First-principles data

[DFT (LDA)] Sn2SSe3 (No. 156), (0001)-plane biaxial strain: +2% (remark: doubtful): theoretical band gap = 0.23 eV
[DFT-PBE] KBiHf2O6 (No. 38), under biaxial strain of +2.4% in the (001) plane, other dimensions fixed: theoretical band gap = 3.29 eV
[HSE06@PBE] HfSSe, free-standing 2D crystal: theoretical band gap = 1.53 eV
[DFT-PBEsol] rock-salt LaAs (Fm-3m), +1.5% uniaxial strain along [110]: theoretical band gap = 0.00 eV